{"formula": "Al₃N₂P", "sg": "#156", "case": "neutral Li interstitial, 24-atom cell", "xc": "DFT-PBE", "DOS near EF (about ±0.4 eV) [states/eV per atom]": 0.126}
{"formula": "ordered Ge₀.₁Si₀.₉", "sg": "#8", "xc": "revPBE", "remark": "doubtful: the k-points may have missed a band edge, or a crossing of bands", "calculated largest spacing between adjacent energy levels near the Fermi level [eV]": 0.718, "calculated HOMO-LUMO energy gap ΔEHL [eV]": 0.718}
{"formula": "Hf₃Fe₃Pb₂Ge", "sg": "#174", "xc": "DFT-PBE", "remark": "doubtful: it includes the strain energy of another functional's geometry", "energy relative to the composition-weighted average of HfFeGe and HfFePb in their P-62m forms [meV per atom]": -12.74}
{"formula": "2H-germanium carbide", "case": "(10-10) surface plane, 16.9 Å film, hydrogen-capped", "xc": "PBE+D3(BJ)", "VBM depth below vacuum [eV]": 4.3}
{"formula": "CdTiCl₆", "case": "2D form", "xc": "DFT-HSE06", "calculated largest spacing between adjacent energy levels near the Fermi level [eV]": 3.429, "calculated HOMO-LUMO energy gap ΔEHL [eV]": 3.429}
{"formula": "MoSeTe", "sg": "#160", "case": "2D form, 3 layers", "xc": "HSE06@PBE", "remark": "doubtful", "CBM depth below vacuum [eV]": 3.1}
{"formula": "ordered Ga₀.₅Al₀.₅N", "case": "film, in (11-20) orientation,, about 8 Å thick", "xc": "HSE06@PBE", "calculated minimum direct band gap [eV]": 3.424}
{"formula": "Ni2AlAs", "sg": "Pmc21", "case": "(010) surface, 16.7 Å film", "xc": "DFT-PBEsol", "work function φ [eV]": 4.7}